Q: What does HSE06 give for NbW2MoS8 [P3m1, #156]?
A: The electronic density of states near the Fermi level (within about 0.4 eV) is 0.169 states/eV per atom.

Q: What does LDA give for Mo3ReS6Te2 [Imm2, #44] (+1.5% (010) biaxial strain)?
A: The electronic density of states near the Fermi level (within about 0.4 eV) is 0.343 states/eV per atom.

Q: What does r2SCAN give for Nb5Si3 [I4/mcm, #140] (-3.6% biaxial strain in (110), no Poisson relaxation)?
A: The electronic density of states near the Fermi level (within about 0.4 eV) is 0.376 states/eV per atom, the strain-induced change in total energy is 69.80 meV atom⁻¹ and the ⟨σ∥⟩ (tension positive) is -21.01 GPa.

Task: estimate the vdW-DF-C09 result for La2YNi9 [R-3m, #166].
Answer: electronic density of states near the Fermi level (within about 0.4 eV) 1.000 states/eV per atom

Q: What does r2SCAN give for Hf2CrSi2 [C2/m, #12] (ISPIN = 1)?
A: The electronic density of states near the Fermi level (within about 0.4 eV) is 0.679 states/eV per atom and the energy relative to the FM-initialized state is 213.5 meV per Cr atom.

Task: estimate the LDA result for ordered Ta0.25Nb0.75As [P21/m, #11] (at p = 3 GPa).
Answer: electronic density of states near the Fermi level (within about 0.4 eV) 0.466 states/eV per atom

Q: What does HSE06 give for CrRu2MgZn [Pmmn, #59] (+1.5% (100) biaxial strain)?
A: The electronic density of states near the Fermi level (within about 0.4 eV) is 0.301 states/eV per atom, the strain-induced change in total energy is 3.388 meV atom⁻¹ and the ⟨σ∥⟩ (tension positive) is 2.709 GPa.

Q: What does AM05 give for Ba3Al2GeSi [C2/c]?
A: The electronic density of states near the Fermi level (within about 0.4 eV) is 0.519 states/eV per atom.

Task: estimate the HSE06 result for Ir2NiCuAl2 [P4mm, #99] (under uniaxial strain of -3.6% in the [110] direction).
Answer: electronic density of states near the Fermi level (within about 0.4 eV) 0.277 states/eV per atom

Task: estimate the PBEsol result for La2CoGa8 [P4/mmm, #123] (under uniaxial strain of +2% in the [100] direction).
Answer: electronic density of states near the Fermi level (within about 0.4 eV) 0.415 states/eV per atom, strain-induced change in total energy 3.460 meV atom⁻¹ and uniaxial stress (tension positive) 2.659 GPa

Task: estimate the HSE06 result for Pd3Ni13 [P-6m2, #187].
Answer: electronic density of states near the Fermi level (within about 0.4 eV) 0.395 states/eV per atom, degree of spin polarisation around EF -49.10 % and largest on-site spin moment 1.125 μB

Q: What does PBEsol give for CSi5 [P-3m1]?
A: The electronic density of states near the Fermi level (within about 0.4 eV) is 0.138 states/eV per atom.

Task: estimate the r2SCAN result for LiZrPdAl [P42/mmc].
Answer: electronic density of states near the Fermi level (within about 0.4 eV) 0.435 states/eV per atom and ΔE relative to the F-43m configuration 153.7 meV atom⁻¹

Q: What does PBEsol give for Mg3RhO6 [R-3, #148] (remark: doubtful: a missing or small moment may come from starting with too little spin, or none)?
A: The electronic density of states near the Fermi level (within about 0.4 eV) is 0.633 states/eV per atom.

Task: estimate the HSE06 result for Bi2SbS4 [Imma, #74] (under uniaxial strain of +2% in the [100] direction).
Answer: electronic density of states near the Fermi level (within about 0.4 eV) 0.295 states/eV per atom, strain-induced change in total energy 0.601 meV atom⁻¹ and uniaxial stress (tension positive) 0.298 GPa

Task: estimate the r2SCAN result for MgIrAgIn [P-43m, #215].
Answer: electronic density of states near the Fermi level (within about 0.4 eV) 0.333 states/eV per atom and ΔE relative to the F-43m configuration -7.914 meV atom⁻¹

Q: What does PBEsol give for Sr2HfBiO6 [P21/c, #14]?
A: The electronic density of states near the Fermi level (within about 0.4 eV) is 0.215 states/eV per atom.

Q: What does AM05 give for MgGeSe3 [Pnma, #62]?
A: The electronic density of states near the Fermi level (within about 0.4 eV) is 0.326 states/eV per atom.

Task: estimate the rVV10 result for C8H8O2Te2 [P-1, #2] (+1% biaxial strain in (001), no Poisson relaxation).
Answer: electronic density of states near the Fermi level (within about 0.4 eV) 0.096 states/eV per atom, strain-induced change in total energy 0.160 meV atom⁻¹ and ⟨σ∥⟩ (tension positive) 0.277 GPa

Task: estimate the r2SCAN result for MgZrRuRh [P-42m, #111].
Answer: electronic density of states near the Fermi level (within about 0.4 eV) 0.485 states/eV per atom

Task: estimate the r2SCAN result for Cr6Al2GaB6 [C2/m].
Answer: electronic density of states near the Fermi level (within about 0.4 eV) 0.606 states/eV per atom

Task: estimate the MGGAC result for Hg3Be4S3Te4 [R3m, #160].
Answer: electronic density of states near the Fermi level (within about 0.4 eV) 0.047 states/eV per atom

Task: estimate the SOGGA result for PtCo5Al6 [Cmmm, #65] (at p = 2 GPa).
Answer: electronic density of states near the Fermi level (within about 0.4 eV) 0.500 states/eV per atom, degree of spin polarisation around EF 20.90 % and largest on-site spin moment 0.316 μB

Task: estimate the HSE06 result for Ni8AuAgSn2 [P3m1].
Answer: electronic density of states near the Fermi level (within about 0.4 eV) 0.510 states/eV per atom

Task: estimate the PBEsol result for MnFeCo16 [C2/m, #12].
Answer: electronic density of states near the Fermi level (within about 0.4 eV) 1.196 states/eV per atom, degree of spin polarisation around EF -40.36 % and largest on-site spin moment 2.731 μB

Q: What does PBEsol give for Ge6Si5C3 [Cm] (at 6 GPa)?
A: The electronic density of states near the Fermi level (within about 0.4 eV) is 0.104 states/eV per atom.

Task: estimate the rVV10 result for VSn4S10 [P-3m1] (on the lattice of VSn4Se10).
Answer: electronic density of states near the Fermi level (within about 0.4 eV) 0.249 states/eV per atom, degree of spin polarisation around EF 74.34 % and largest on-site spin moment 1.467 μB

Q: What does BEEF-vdW give for Ba2YFe3O8 [P4/mmm, #123]?
A: The electronic density of states near the Fermi level (within about 0.4 eV) is 0.403 states/eV per atom, the degree of spin polarisation around EF is -45.60 % and the largest on-site spin moment is 3.682 μB.
Experimentally, it has an ordered moment of 3.8 μB (for Fe, 10 K, neutron diffraction).

Q: What does rVV10 give for CoPtSe4 [P1, #1]?
A: The electronic density of states near the Fermi level (within about 0.4 eV) is 0.494 states/eV per atom and the ΔE relative to the P2/m configuration is -0.107 meV atom⁻¹.

Task: estimate the TM result for C4H12AuN2O6 [C2/c].
Answer: electronic density of states near the Fermi level (within about 0.4 eV) 0.111 states/eV per atom

Task: estimate the r²SCAN-L result for ordered SnSSe0.25Te0.75 [P3m1, #156] (+1% (0001) biaxial strain).
Answer: electronic density of states near the Fermi level (within about 0.4 eV) 0.239 states/eV per atom

Q: What does r2SCAN give for In6N3PAs2 [P3m1, #156] (P3m1 ordered phase, 33% dissimilar pairs)?
A: The electronic density of states near the Fermi level (within about 0.4 eV) is 0.116 states/eV per atom.